According to HSE06 ΔSCF on r2SCAN geometries, a Ga atom (with a share of the trapped electrons; neighbours O at 1.84, 1.88 and 1.88 Å; nearest metal In at 2.64 Å; 4.38 Å from the defect) at an O vacancy holding one H (charge -1; as H on metal; the missing O was bonded to 1 In, 1 Ga and 2 Zn; nearest metals Zn at 1.7 Å, Ga at 2.0 Å, Zn at 2.3 Å, In at 2.5 Å and Zn at 3.2 Å) in amorphous InGaZnO4 of low density (4.75 g/cm³) (remark: not checked against measurements; a learned potential made the glass; it may ionize in a larger cell; metals trap two of the electrons, and in HSE06 such forms are almost never as stable as charge +1; without the cell's charged background, about 0.2 eV higher per unit of positive charge) has a ΔBE(Ga 2p) relative to the Ga mean in the defect-free film of -1.12 eV.

According to transition-state theory on ωB97M-V//r2SCAN+rVV10, the reaction O-SiMe3* + H2O → O-H* + SiMe3(OH) (inhibitor's displacement; following O-H* + SiMe3(NMe2) → O-SiMe3* + HNMe2; the grafted Si is bonded to one O of the surface) on α-cristobalite SiO$_2$(101) with single silanols (one OH per surface Si) at 4.9 per nm² (slab model with a 1.63 nm² lateral cell) (remark: not checked against measurements) has a log10 of the rate in s⁻¹ per unoccupied site for gas-phase reactant at 1 Torr crossing the barrier at 100 °C of -14.2, a log10 of the rate in s⁻¹ per unoccupied site for gas-phase reactant at 1 Torr crossing the barrier at 200 °C of -11.0, a log10 of the rate in s⁻¹ per unoccupied site for gas-phase reactant at 1 Torr crossing the barrier at 300 °C of -8.8, a log10 of the rate in s⁻¹ per unoccupied site for gas-phase reactant at 1 Torr crossing the barrier at 400 °C of -7.3, a base-10 logarithm of the rate constant (s⁻¹) at 100 °C, with the adsorbed state as the initial state of -10.8 and a base-10 logarithm of the rate constant (s⁻¹) at 200 °C, with the adsorbed state as the initial state of -6.0.

According to transition-state theory on r2SCAN+rVV10, the reaction Ru(tmm)(CO)3 → Ru(tmm)(CO)2* + CO* (Ru(tmm)(CO)3 = tricarbonyl(trimethylenemethane)ruthenium) at a full inhibitor layer of C6H6 (bound by C6H6 → C6H6*; 2.5 per nm²) on Ru (0001), bare (1.57 nm² supercell, gas pressure 10 Pa) (remark: not checked against measurements; from a constrained structure, not a true saddle; includes a rearrangement of the surface; the inhibitors move aside, over an unknown barrier; the top may be a constrained point on the way into the layer; with estimated vibrations) has a log10(net TOF / s⁻¹) at 150 °C, without competing reactions of -14.0, a log10(net TOF / s⁻¹) at 250 °C, without competing reactions of -11.5 and a log10(net TOF / s⁻¹) at 350 °C, without competing reactions of -9.8.

According to r2SCAN on r2SCAN+rVV10 geometries, a free-standing (100) film of 6 cation layers cut from polar orthorhombic (Pca21) HfO2 (polar axis c, with 1 × (O replaced by 2 F) on each face per 25 Å² cell) (remark: not checked against measurements) has a γ$_{surf}$ (mean of both faces, relative to the crystal and free HF and H2O at 0 K) of -0.01 J m⁻², an E − E$_{ref}$ (ref.: bulk monoclinic P21/c with isolated HF and H$_2$O at 0 K) of 59.7 meV per cation, a ΔE$_{bulk}$ of the parent phase relative to the m-phase (P21/c) of 61.7 meV per cation, a reaction energy relative to the bare film per O replaced by 2 F, consuming HF and releasing H$_2$O (negative if favorable) of -2.695 eV and a magnitude of the vacuum-level step across the film of 0.00 eV.

At the RPBE ΔSCF on r2SCAN+rVV10 geometries level, a surface Ni atom (bonded to 6 Al and 3 Ni, and to C of the adsorbate; 0.2 Å below the adsorbate-free surface's top heavy atom) beside intact adsorbed CO2 on NiAl(110) (clean surface) (adsorbed at an areal density of 1.08/nm²) (remark: its lab check passed, but had no case like this; at best metastable, as a reacted form is lower) shows a Ni 2p3/2 core-level binding energy relative to E$_F$ (calibrated against one experimental peak) of 853.07 eV and a Ni 2p3/2 core-level shift with respect to the substrate line of 0.20 eV.

According to r2SCAN+rVV10, the reaction H2(g) → H* + H* (dissociative adsorption; H goes to the In adatom and H to the In rest atom) at an adatom and the nearest rest atom (bare In and bare In) on clean InN(0001)-(2×2) with In adatoms (slab model with a 1.30 nm² lateral cell) (remark: the path was followed in a higher electronic state) has a change in the product's energy relative to the separated reactants on including ZPE of 0.06 eV.

At the r2SCAN on r2SCAN+rVV10 geometries level, a surface O atom (bonded to Ir, and to Hf of the adsorbate; 0.8 Å above the adsorbate-free surface's top heavy atom) beside intact adsorbed HfI4 on Ir(111), with a quarter layer of O in fcc hollows (2×2) (coverage 0.98 per nm²) (remark: partly dissociated, with a bond stretched by over 18%; at best metastable, as a reacted form is lower; a bond of the surface opens) shows a Bader charge on O in the ground state of -0.97 e and an O Bader charge (core-hole state, incl. hole charge) of -0.66 e.

According to scalar-relativistic LDA, the isolated neutral Rh–La diatomic system (lowest-energy state found, with respect to the isolated atoms) (remark: not checked against measurements) has an E$_{int}$ at R = 0.35 Å of 9226.7 eV, an E$_{int}$ at R = 0.4 Å of 6394.2 eV, an E$_{int}$ at R = 0.45 Å of 4605.8 eV, an E$_{int}$ at R = 0.5 Å of 3392.0 eV, an E$_{int}$ at R = 0.6 Å of 1889.2 eV and an E$_{int}$ at R = 0.7 Å of 1085.1 eV.

At the PBEsol on HSE06 geometries level, the point defect $\mathrm{V_{In}}$ in InP (indium phosphide) (charge -2, spin 1/2, about C3v symmetry, nucleus: P with 4 In at 2.56 to 2.58 Å, 4.08 Å from the atom with the most spin, mean of 3 alike) (remark: the isotropic part lacks core polarization; in a test radical the isotropic part was over 25% off the all-electron value) shows a ³¹P Fermi contact hyperfine constant of 31.3 MHz and a b(³¹P) (A∥ = a + 2b) of 16.4 MHz.

At the r2SCAN ΔSCF on r2SCAN+rVV10 geometries level, an N atom (bonded to 2 C, and to Si of the surface) of intact adsorbed pyridine on bare Si(100), with buckled dimers (p(2×2)) (coverage 0.85 per nm²) (remark: not checked against measurements; less sure, as electrons probably drifted into a level that the hole pulls down) shows a core-level N 1s binding-energy shift (relative to N bonded to 2 C in gaseous pyridine) of 0.82 eV and a final-state (screening) part of the N 1s shift (relative to N bonded to 2 C in gaseous pyridine) of -2.75 eV.

According to PBEsol + a Boltzmann size-effect model, YAu$_2$ (I4/mmm, tetragonal) (single-crystalline, specularity parameter p = 0, average over crystal orientations) (remark: not checked against measurements; its bulk resistivity comes from a calculation that missed its lab check) has a resistivity of a 5 nm wide square wire at 295 K of 40.9 μΩ·cm, a resistivity of a 10 nm wide square wire at 295 K of 25.5 μΩ·cm, a resistivity of a 20 nm wide square wire at 295 K of 17.6 μΩ·cm and a resistivity of a 50 nm wide square wire at 295 K of 13.0 μΩ·cm.

At the rev-vdW-DF2 level, O adatom on Rh(111) precovered with 7.6 O atoms per nm² (slab area 1.57 × 10⁻¹⁴ cm² per cell) (remark: the search may have missed a lower arrangement of the layer) shows a net Bader charge of the adsorbate of -0.69 e, a ΔWF on adsorption of 0.06 eV and a maximum harmonic vibrational wavenumber of the adsorbate of 494 cm-1.

According to LAK on r2SCAN geometries, InGaZnO$_4$ (R3m) containing 3.1×10²¹ cm⁻³ of H_O defects (6.25% of O sites) (crystal with Ga and Zn in separate layers, periodic array of neutral dopants, site beside 1 Ga and 3 Zn, at the undoped r2SCAN lattice, no spin-orbit coupling) (remark: not checked against measurements) has a shift of the lowest VBM sublevel (doped − undoped) of -0.306 eV, a weight of the lowest split VBM level in the spectral function of 57 %, a change in energy with doping of the next-to-lowest level arising from valence band edge splitting of 5.810 eV and a spectral weight of the second-lowest VBM-derived level of 8 %.

At the PBEsol ΔSCF on r2SCAN+rVV10 geometries level, a C atom (bonded to 2 H and 2 C; C-C 1.52 to 1.53 Å) of intact adsorbed HexSH on Mo(110), with half a layer of O in threefold hollows (2×1) (coverage 0.89 per nm²) (remark: its lab check passed, but had no case like this; at best metastable, as a reacted form is lower; the hole is probably overscreened in this small cell) shows a C 1s core-level binding energy relative to E$_F$ (calibrated against one experimental peak) of 285.45 eV.

At the ωB97M-V/SMD//B3LYP-D4 level, Si(OH)$_3$–OSi(OH)$_3$ + H2O (aqueous Si–O cleavage, SiO$_2$ cluster model) (no further explicit waters, etchant at 1 mol/L, associative path) (remark: this method missed its lab check) shows a reactant-complex free energy at 25 °C, referenced to the free reactants of 2.9 kJ mol⁻¹, a Gibbs free energy change at 25 °C from the separated reactants to transition state 1 (Si-O bond-forming step) of 95.9 kJ mol⁻¹, a ΔG(separated reactants → intermediate adduct) at 25 °C of 91.1 kJ mol⁻¹, a Gibbs free energy of TS2 (Si–O bond cleavage with H transfer) relative to the separated reactants at 25 °C of 135.2 kJ mol⁻¹ and a G(product complex) − G(separated reactants) at 25 °C of 25.1 kJ mol⁻¹.

At the r2SCAN+rVV10 level, perovskite SrTiO3 with 3 Ba for Sr in 4 formula units (lowest arrangement found, (110) film at -2% biaxial strain, space group Pmm2, pseudocubic axes a ≤ b) (remark: not checked against measurements; for one orientation of the dopants; omits the quantum motion that keeps real SrTiO3 non-polar; includes local shifts around the defects) shows a mean Ti polar displacement along the a axis of 0.099 Å, an avg. Ti polar shift ∥ b of 0.099 Å and a mean Ti polar displacement ⟨u$_c$⟩ of 0.000 Å.